Simulation summary

* Mg replacing Ga, with added H, close to the interface of the a-SiO2/a-InGaZnO4 heterostructure, model no. 2, at a depth of 3.9 Å in amorphous InGaZnO4 from interface 1: HISS (remark: one site in one model; not checked against measurements) passivation reaction energy (negative if exothermic) exchanging atoms with H2 molecules (Fermi level at mid-gap of amorphous InGaZnO4) -2.23 eV